Computed values

freestanding (001)-oriented tetragonal HfO2 (P42/nmc) thin film with a thickness of 3 cation layers, Miller indices referred to a 3.6 × 3.6 × 5.2 Å cell, clean surface, symmetry-constrained
functional: r²SCAN on r²SCAN+rVV10 geometries
remark: not checked against measurements; keeps its phase only while its symmetry is held
E_surf (mean of both faces): 1.44 J m⁻²
relative energy ΔE referenced to monoclinic P21/c bulk: 910.4 meV per cation
abs(E_vac(top face) − E_vac(bottom face)): 0.00 eV

Pca2_1 Hf0.5Zr0.5O2 (001) slab in vacuum (6 cation layers), P ∥ c, alternating Hf/Zr planes, 1 H2O(ads) per face and 1 H⁺ moved (P+ face → P− face) per 26 Å²
functional: r²SCAN+rVV10
remark: not checked against measurements
E_surf (mean of both faces, relative to the crystal and free H2O at 0 K): 0.86 J m⁻²
relative energy ΔE taking the bulk m-phase (P21/c) and isolated H2O at 0 K as zero: 276.6 meV per cation
relative energy of the parent bulk polymorph, referenced to bulk monoclinic P21/c: 39.3 meV per cation

a free-standing (001) film of 6 cation layers cut from monoclinic (P21/c) ZrO2, at +1.5% biaxial strain, bare
functional: HSE06 on r²SCAN+rVV10 geometries
remark: not checked against measurements
E_surf (mean of both faces, relative to the equally strained crystal): 1.50 J m⁻²
ΔE vs. unstrained bulk m-phase (P21/c): 457.7 meV per cation
energy of the corresponding bulk at the same strain with respect to unstrained monoclinic (P21/c) bulk: 25.3 meV per cation
abs(E_vac(top face) − E_vac(bottom face)): 0.00 eV